DFT results

An O atom (bonded to 3 In; 3.28 Å from the defect) at an O vacancy holding one H (charge -1; as H on metal; the missing O was bonded to 1 In, 1 Ga and 1 Zn; nearest metals In at 1.6 Å, Ga at 1.7 Å, Zn at 2.5 Å, Zn at 2.7 Å and Ga at 3.7 Å) in amorphous InGaZnO4 was studied in HSE06 on r2SCAN geometries (remark: such values missed their lab check; a learned potential made the glass; metals trap two of the electrons, and in HSE06 such forms are almost never as stable as charge +1), where its ¹⁷O QCC (C_Q) equals 5.85 MHz.